LaIr5Al2 (I4/mmm) by r2SCAN meta-GGA => wavenumber of the lowest-lying optical phonon at the Brillouin zone centre (negative if imaginary) 64.61 cm^-1